First-principles data

Formula; Space group; Case; Theory; Remark; Calculated smallest direct gap [eV]
ordered Rb₀.₈K₀.₂H(112̄0) surface; #166; slab thickness = 8.3 Å; HISS; -; 3.555
Ca₄GeS₅; #79; -; DFT-HSE06; -; 3.341
In2ZrCl6; C2/m; (001) surface, 22.9 Å film; DFT-HSE06; doubtful: the cell may not be fully relaxed; 3.692
ordered Sn₀.₅Ge₀.₅Bi₂Se₄; #8; -; HSE06+D3(BJ); -; 0.222
MgZn₂N₂; #164; -; DFT-HSE06; -; 1.457
ordered Sc₀.₆In₀.₂Ga₀.₂N(010) surface; #44; slab thickness = 4.5 Å; DFT-HSE06; -; 2.266
Ga₂NP; -; (110) film, film thickness ~9 Å, plane indexed on the ordered lattice, As replacing the outermost P atoms; DFT-PBEsol; -; 1.554
Cs₂SnHg₂Te₄(100) surface; #12; slab thickness = 8.1 Å; HISS+SOC; -; 2.180
ordered CdS₀.₅Te₀.₅(100) surface; #31; slab thickness = 13.1 Å; DFT-HSE06; -; 2.185
NbVO₅; #11; -; OFR2; -; 2.314
Sr₃Cd₂P₄(010) surface; #12; slab thickness = 4.3 Å; DFT-r2SCAN; -; 0.640
TaIrGe; #216; -; DFT-PBEsol; -; 1.610